Simulation summary

At the transition-state theory on HSE06-D3(BJ)//r²SCAN+rVV10 level, the etch step (*O)2SiF2 + HF(g) + HF(g) → (*O)SiF3 + *OH + HF(g) (HF breaking the Si-O back bond, with a second HF as the proton's relay; once the site has reacted with 1 HF) on amorphous SiO2 with 4.1 F per nm² (at the Si that starts bonded to F at 1.56, F at 1.57, O at 1.60 and O at 1.60 Å, whose 1.60 Å bond breaks, 1.45 nm² cell) (remark: r2SCAN+rVV10 missed its lab check on barriers; a higher saddle may lie on the way; one patch of a glass that a learned potential made; one site of one small amorphous model; the surface is metastable, as it has a lower form) shows a log10 of the forward rate constant (s⁻¹) at 25 °C, starting from the adsorbed reactant of -2.6, a log10 of the forward rate constant (s⁻¹) at 250 °C, starting from the adsorbed reactant of 3.5 and a log10 of the forward rate constant (s⁻¹) at 600 °C, starting from the adsorbed reactant of 6.7.